## tetragonal-phase (P4mm) PbTiO3(001) with SrO-terminated SrRuO3(001) top and bottom contacts shorted together, 9 cation planes thick, ending in TiO2, cubic perovskite SrRuO3 strained to fit the film, abrupt single-domain model, polarity named as it started
LDA on r²SCAN+rVV10 geometries results
remark: not checked against measurements; the film is so thin that its interfaces distort its middle; the film lost most of its polarization as it relaxed; sensitive to spin
out-of-plane electric field in the film (negative if it opposes the polarization): -0.2 MV/cm

## the reaction CH3OH* → CH3O* + H* on Rh(111) precovered with 6.0 Cl per nm², 1.01 nm² cell
harmonic transition-state theory on rev-vdW-DF2 results
remark: this method missed its lab check on clean surfaces' barriers
log10 of the forward rate constant in s⁻¹ (200 °C): 3.9
log10 of the forward rate constant in s⁻¹ (300 °C): 5.5
log10 of the forward rate constant in s⁻¹ (400 °C): 6.6
log10 of the backward rate constant in s⁻¹ (300 °C, per site at unit coverages): 9.1
log10 of the reaction probability per collision from the gas (300 °C, if the layer doesn't block it): -5.1

## fcc Rh(111) / melt-quenched TaN (≈ 10 Å) / fcc Rh(111) trilayer, lowest-energy of 3 small supercells, listed bottom upward, close-packed rows parallel, leads in a twin relation
PBEsol + Landauer transport results
remark: the same calculation in r2SCAN missed its lab check on sharp joins of pure metals; a learned potential made the glass; the film is partly ordered
specific resistance: 5.19 fΩ m²
mean electron reflection probability: 91.9 %
Landauer conductance per area: 0.1772 ×10¹⁵ S/m²

## amorphous Si3N4 surface with 4.3 NH2 nm⁻² and 4.3 NH nm⁻², reaction N-H* + MoO2Br2 → N-MoOBr2(OH)*, 1.16 nm² periodic slab model
ωB97M-V//r²SCAN+rVV10 results
remark: r2SCAN+rVV10 missed its lab check on barriers; a lower path may exist; its edge-sharing tetrahedra may be unusually reactive; one patch of a glass that a learned potential made; the slab has a lower form
transition-state energy (relative to the separated reactants): -0.63 eV

## isolated Si⁰–Mn⁰ atom pair, lowest state found, E(AB) − E(A) − E(B)
scalar-relativistic r²SCAN results
remark: not checked against measurements
interaction energy (1.6 Å apart): 2.417 eV
interaction energy (1.8 Å apart): -0.655 eV
interaction energy (2 Å apart): -1.979 eV

## gas-phase dissociation Si(vinyl)Cl → SiCl + C2H3
r²SCAN-D4//ωB97X-D3(BJ) results
remark: not checked against measurements
bond dissociation energy at 0 K: 3.36 eV

## tetragonal SnO2 (P42/mnm) with 6.25% of the Sn atoms replaced by Ta (1.7×10²¹ cm⁻³), periodic arrangement of neutral dopant atoms, cell size and shape as in the undoped r2SCAN bulk
r2SCAN meta-GGA results
remark: the same calculation in HSE06 missed its lab check
change from spin-orbit coupling in the optical effective mass (undoped host with as many electrons in rigid bands): 0.0 %

## non-crystalline In–Ga–Zn oxide with [In]:[Ga]:[Zn] = 1:2:1, O atom (neighbours Ga at 1.88 Å (which has 4 O), Zn at 2.01 Å (4 O), In at 2.16 Å (5 O), In at 2.49 Å (7 O)), defect-free, melt-quenched sample 2, broadened by 1 eV, energy scale aligned to the experimental peak of ZnO
LAK with a full core hole on r²SCAN geometries results
remark: such values missed their lab check; a learned potential made the glass
onset of the O K-edge absorption (where the cross-section reaches 0.25 Mb): 532.33 eV
centroid of the O K-edge absorption (over 528 to 548 eV): 538.07 eV
peak energy of the O K-edge absorption (1st of 2 peaks): 534.9 eV
peak energy of the O K-edge absorption (2nd of 2 peaks): 543.8 eV

## a-TiO2 with an OH site density of 4.1 sites/nm², MoO2Cl2 adsorbed on a full inhibitor layer of trimethoxy(propyl)silane (bound by Si(nPr)(OMe)3 + H* → SiC5H13O2* + CH4O; 2.0 per nm²), 1.46 nm² periodic slab model
optB88-vdW//r²SCAN+rVV10 results
remark: not checked against measurements; one patch of a glass that a learned potential made
molecular adsorption energy (negative if bound): -1.43 eV

## Al(CH3)ClI* → AlClI* + CH3* on Al/Sc-terminated Al3Sc(111)
optB88-vdW//rev-vdW-DF2 results
remark: this method puts whole depositions too far uphill
reaction energy (each species adsorbed separately): 0.48 eV

## gas-phase formation of GeHCl3 and AlH2Cl from GeCl4 and AlH3 via ligand exchange
ωB97M-V//ωB97X-D3(BJ) results
remark: not checked against measurements; part of the path wasn't followed, so the barrier may be higher
transition-state enthalpy at 298 K (relative to the separated reactants, singlet path): -9.6 kJ/mol

## an isolated pair of neutral Lu and Hf atoms, lowest electronic state found, classical scattering by the repulsive part of the potential, by centre-of-mass energy
scalar-relativistic Hartree-Fock results
remark: not checked against measurements
momentum-transfer cross section (at 100 eV): 5.21 Å²
momentum-transfer cross section (at 300 eV): 3.41 Å²
momentum-transfer cross section (at 1000 eV): 2.05 Å²
momentum-transfer cross section (at 3000 eV): 1.22 Å²

## adsorbed SiClOCH(CH2N(CH3)2)(CH3) on δ-Ni2Si(100) (Ni termination, lattice parameters b < a < c)
rev-vdW-DF2 results
Si-Cl bond length within the adsorbate: 2.10 Å

## the gas-phase dissociative ionization e⁻ + PtO(OH) → PtO + OH⁺ + 2 e⁻
CCSD(T)//ωB97X-D3(BJ) results
remark: not checked against measurements; some of this molecule's thresholds have a large triples correction; spin-contaminated
thermochemical threshold energy at 0 K: 16.39 eV

## Ti(NMe2)4 adsorbed on a free monolayer of WSe2, coverage 0.66 per nm², intact
rev-vdW-DF2//r²SCAN+rVV10 results
remark: not checked against measurements
adsorption energy (negative if bound): -0.62 eV

## gas-phase reaction SiH2I2 + NH3 → SiHI2(NH2) + H2
ωB97M-V//PBE0-D3(BJ) results
reaction enthalpy at 298 K: -51.6 kJ/mol
Gibbs energy of reaction at 298 K and 1 bar: -47 kJ/mol
Gibbs energy of reaction at 500 K and 1 bar: -45 kJ/mol
Gibbs energy of reaction at 700 K and 1 bar: -44 kJ/mol

## H-terminated Ge0.875Sn0.125(001)-(2×1), pseudomorphically strained to Ge (−1.9%), reaction H* + H* → H2(g) (recombinative desorption) at the two atoms of one dimer (Ge-H and Ge-H), 2.56 nm² simulation cell
RPBE//r²SCAN+rVV10 results
remark: r2SCAN+rVV10 missed its lab check on barriers; one random arrangement of the alloy
activation barrier: 1.85 eV
reverse barrier (from the adsorbed products): 1.13 eV

## non-crystalline In–Ga–Zn oxide with [In]:[Ga]:[Zn] = 3:1:1, O atom (bonded to 4 In; 3.42 Å from the defect) at an O vacancy (charge +2; the missing O was bonded to 4 In; nearest metals In at 2.3 Å, In at 2.4 Å, In at 2.5 Å, In at 2.6 Å and In at 3.6 Å)
r2SCAN meta-GGA results
remark: such values missed their lab check; a learned potential made the glass
quadrupole coupling C_Q of ¹⁷O: 2.87 MHz
field-gradient asymmetry η: 0.31

## gas-phase reaction RuH2(CO)4 → RuH2(CO)3 + CO
r²SCAN-D4//PBE0-D3(BJ) results
remark: this method missed its lab check
bond dissociation enthalpy at 298 K: 168.2 kJ/mol

## isolated Cu⁰–Bi⁰ atom pair, lowest-energy electronic solution found, head-on encounter, energy as E_CM
scalar-relativistic MP2 results
remark: not checked against measurements
distance of closest approach (at 300 eV): 0.916 Å

## trigonal YOF, C on the F site (CF)
HSE06 hybrid DFT results
remark: an unsure finite-size correction; the host's gap may be too narrow
transition level above valence band (+5/+3): 2.65 eV
transition level below conduction band (+5/+3): 3.97 eV

## a-InGaZnO4 (cooling rate 3 K/ps), O atom (bonded to 2 Ga and 1 Zn; 3.22 Å from the defect) at interstitial H (charge -1; as a hydroxyl; nearest metals Ga at 2.4 Å, Zn at 2.6 Å, Ga at 2.6 Å, In at 2.7 Å and In at 2.9 Å)
r2SCAN meta-GGA results
remark: such values missed their lab check; a learned potential made the glass; metals trap two of the electrons, and in HSE06 such forms are almost never as stable as charge +1; includes a lasting rearrangement of the glass
quadrupole coupling C_Q of ¹⁷O: 5.19 MHz
field-gradient asymmetry η: 0.48

## gaseous GaMe(OH2), name: aqua(methyl)gallium
ωB97M-V//ωB97X-D3(BJ) results
remark: more diffuse functions might bind the anion more; the ion is at best metastable
Ga 4p share of the extra electron's orbital in the fragmented anion: 96 %
root-mean-square radius of the extra electron's orbital in the fragmented anion: 2.7 Å

## Ge in P6_3/mmc, slip by 1/3[1-100] on (0001), glide-set slip
LDA on r²SCAN geometries results
remark: not checked against measurements
unstable stacking fault energy (relaxed only along the normal): 1529 mJ/m²
fault energy after the whole slip (relaxed only along the normal): -45.3 mJ/m²

## A-La2O3, Zn–vacancy pair moving on the La sublattice, path: the lowest for long-range travel within one plane, charge -4
DFT (PBEsol) results
remark: the pair may not be bound; not checked against measurements
migration barrier: 1.46 eV

## dissociation of adsorbed H2 into 2 H adatoms on Ru(0001) with C2H5 preadsorbed at 3.9 nm⁻², periodic surface cell of 1.02 square nanometres
optB88-vdW//rev-vdW-DF2 results
remark: the same calculation in rev-vdW-DF2 missed its lab check on clean surfaces' barriers; an adsorbed state may be short-lived
activation barrier from the adsorbed reactant: 0.17 eV

## Si(100)-p(2×2) (clean, buckled dimers), Cl atom (in BCl2; bonded to B; one of 2 alike) of reacted BCl3 (split into BCl2 (on Si) and Cl (on Si)), 0.85 nm⁻² coverage
HSE06 ΔSCF on r²SCAN+rVV10 geometries results
remark: its lab check passed, but had no case like this; other products may be lower
core-level Cl 2p3/2 binding energy (from the vacuum level of the adsorbate-free surface, calibrated to one measured line): 205.04 eV

## gas-phase dissociation Mg(NH2)(NEt2)⁺ → Mg(NEt2) + NH2⁺
ωB97M-V//ωB97X-D3(BJ) results
remark: not checked against measurements
dissociation energy at 0 K: 7.77 eV

## non-crystalline In–Ga–Zn oxide with [In]:[Ga]:[Zn] = 3:2:1, 12 Zn atoms, quenched structure 2, no defects
r2SCAN meta-GGA results
remark: not checked against measurements; a learned potential made the glass
mean initial-state Zn 1s binding-energy shift (of the 8 bonded to 4 O, relative to the mean of all): 0.13 eV
mean initial-state Zn 1s binding-energy shift (of the 4 bonded to 5 O, relative to the mean of all): -0.25 eV

## bare TiN(100), O atom (bonded to C, and to Ti of the surface; O-C 1.17 Å, O-surface Ti 2.50 Å) of intact adsorbed tricarbonyl(2,3-dimethylbutadiene)ruthenium, coverage 0.86 per nm²
r²SCAN ΔSCF on r²SCAN+rVV10 geometries results
remark: not checked against measurements
core-level O 1s binding-energy shift (relative to O bonded to C in gaseous Ru(dmbd)(CO)3, after adding the adsorbate-free surface's work function): -3.01 eV
initial-state part of the O 1s shift (relative to O bonded to C in gaseous Ru(dmbd)(CO)3, after adding the adsorbate-free surface's work function): -0.71 eV
final-state (screening) part of the O 1s shift (relative to O bonded to C in gaseous Ru(dmbd)(CO)3, after adding the adsorbate-free surface's work function): -2.30 eV

## CH3CH(CH2)NC(CH2)NC(CH3)CH3* → CH3CH(CH2)NC(CH2)N* + CH3CCH3* on Ni/Si-terminated NiSi(111)
RPBE//rev-vdW-DF2 results
remark: the surface itself rearranges
activation barrier from the adsorbed reactant: 0.66 eV

## the reaction Ta((CH3)3CN)(N(CH3)2)(NH)* → Ta((CH3)3CN)(N(CH3)2)* + NH* on N-terminated ε-TaN(10-11)
harmonic transition-state theory on r²SCAN+rVV10//rev-vdW-DF2 results
remark: the same calculation in rev-vdW-DF2 missed its lab check on barriers
log10 of the forward rate constant in s⁻¹ (200 °C): 0.9
log10 of the forward rate constant in s⁻¹ (300 °C): 2.9
log10 of the forward rate constant in s⁻¹ (400 °C): 4.4
log10 of the backward rate constant in s⁻¹ (300 °C, per site at unit coverages): 5.0